formula & space group & system & functional & result \\
\hline
CuInRbN$_2$ & P$\bar{4}$m2 & - & SevenNet-0 (machine-learned potential) & lowest zone-centre optic mode frequency (negative when imaginary) -111.0 cm-1 \\
NbSc$_2$BaO$_6$ & R32 & - & SevenNet-l3i5 (machine-learned potential) & lowest zone-centre optic mode frequency (negative when imaginary) -220.7 cm-1 \\
In2CO & P-6m2 & - & MACE-MPA-0 (machine-learned potential) & lowest zone-centre optic mode frequency (negative when imaginary) -84.44 cm-1 \\
Co$_3$IrSi$_4$ & R3 & uniaxial strain ε = -1% along [0001] & SevenNet-0 (machine-learned potential) & lowest zone-centre optic mode frequency (negative when imaginary) 123.6 cm-1 \\
NbSe$_2$ & - & isolated sheet & DFT (r2SCAN) & lowest zone-centre optic mode frequency (negative when imaginary) 129.3 cm-1 \\
WIrO$_5$ & Amm2 & - & MACE-MPA-0 (machine-learned potential) & lowest zone-centre optic mode frequency (negative when imaginary) 68.22 cm-1 \\
Ge$_2$SSe$_3$ & C2 & uniaxial strain ε = -1.6% along [001] & DFT (PBE) & lowest zone-centre optic mode frequency (negative when imaginary) 46.81 cm-1; one-third of the trace of the high-frequency dielectric tensor 6.892; mean long-wavelength refractive index 2.625 \\
MoHfN$_2$ & P4/mmm & - & DFT (r2SCAN) & lowest zone-centre optic mode frequency (negative when imaginary) -144.3 cm-1 \\